Simulation summary

r2SCAN with HSE06 band edges run on scheelite lutetium niobate, O interstitial (Oᵢ) finished: transition level above valence band (+2/+1) = 0.80 eV, transition level below conduction band (+2/+1) = 4.55 eV, transition level above valence band (+1/0) = 0.98 eV, transition level below conduction band (+1/0) = 4.37 eV, transition level above valence band (0/-2) = 2.55 eV, transition level below conduction band (0/-2) = 2.81 eV